Within r²SCAN with HSE06 band edges, interstitial H in orthorhombic Ca2Sn (Δμ at the growth limit of lowest defect ΔH_f) is found to have a midgap formation energy of 0.58 eV.
Within HSE06, the (010) surface of C8H8Br2CoN2S2 [C2/c] (ending in 2 Br over 4 H, from the bulk band edges) is found to have a conduction band minimum below the vacuum level of 4.0 eV.
Within r²SCAN with HSE06 band edges, N on O's site in Al2SiO5 [Pnnm] (site 4g at 0.42 0.64 0) (remark: further charges may be stable) is found to have a number of unpaired electrons per defect of charge +2 of 1, a number of unpaired electrons per defect of charge 0 of 1 and a number of unpaired electrons per defect of charge -1 of 0.00.
hexagonal Mn5Si3(0001) (terminated by a half layer of Mn, with Mn3Si3 beneath) was studied in r2SCAN, where its work function equals 3.5 eV.
The (100) surface of ErCoSi [Pnma] (ending in Si over Co) was studied in r2SCAN, where its surface energy σ equals 1.9 J/m².
A Cd-on-Mg antisite defect in CdMg2S3 [#43] (under growth conditions most conducive to the defect, on the 8a site at (0, 0, 0.5)) was studied in r²SCAN with HSE06 band edges, where its midgap formation energy equals -0.01 eV.
CaNbO4(100) [#2] (O-terminated, with O and Ca beneath, from the bulk band edges) was studied in r2SCAN, where its conduction band minimum below the vacuum level equals 3.5 eV.
Within r²SCAN+U on a learned potential's paths, O diffusion via vacancies in delafossite CoO2Pd [#166] (path: the easiest that leads in all three directions) is found to have an energy barrier for 3D migration of 5.55 eV.
Ca2GaPt2(001) [#15] (Ga-terminated, with Ca beneath and, on the other side, Ca-terminated, with 2 Pt beneath) was studied in r2SCAN, where its surface energy γ̄ (mean of top and bottom surfaces) equals 1.13 J/m² and its average tensile surface stress (τ_11 + τ_22)/2 equals 1.3 N/m.
Within r2SCAN, BaF11Hf2(010) [#72] (terminated by a half layer of BaF, with 2 F beneath) is found to have a work function of 8.2 eV.
Within HSE06, BeMgO4Zn2(102) [#121] (O-terminated, with MgZn2BeO2 beneath, from the bulk band edges) is found to have an ionization potential (IP) of 6.9 eV.
Interstitial H in GeO6SbSc [#102] (Δμ at the growth limit of lowest defect ΔH_f) was studied in r²SCAN with HSE06 band edges (remark: further charges may be stable), where its ΔE_f(q = +1) with the Fermi energy at the VBM equals -1.86 eV and its ΔE_f(q = -1) with the Fermi energy at the VBM equals 5.32 eV.
Within r²SCAN+rVV10, Co2IPr2 [#194] is found to have a closest Co–Co contact distance of 2.34 Å, a Pr–Co nearest-neighbor distance of 2.98 Å and a Pr–I nearest-neighbor distance of 3.44 Å.
Within r²SCAN+rVV10 with HSE06 band edges, Tl on Pb's site in beta-PbO [Pbcm] (in the growth that favours it most) is found to have a midgap formation energy of 0.26 eV.
A F vacancy in F6SrZr [#67] (Wyckoff position 16o (0.19, 0.13, 0.74)) was studied in r²SCAN with HSE06 band edges, where its number of unpaired electrons per defect of charge +1 equals 0.00, its number of unpaired electrons per defect of charge 0 equals 1 and its number of unpaired electrons per defect of charge -1 equals 0.00.
GeHg2O4(111) [#70] (Hg-terminated, with O beneath, from the bulk band edges) was studied in HSE06, where its ionization potential (IP) equals 7.0 eV.